DFT results

hafnium chromium carbide (HfCrC) in P3m1 / r²SCAN (remark: without LO-TO splitting) / top zone-centre optical mode: 621 1/cm
Cd2Zn3S2Se3 in Imm2, +0.5% biaxial strain in the (001) plane / r²SCAN / static relative permittivity: 10
HfTiO4 in I41md, +1.2% uniaxial strain along [001] / HSE06 (remark: without LO-TO splitting) / top zone-centre optical mode: 820 1/cm
tantalum iridium silicide (TaIrSi) in F-43m, -0.75% biaxial strain in the (001) plane / evGW0@r2SCAN / calculated band-gap energy: 1.1 eV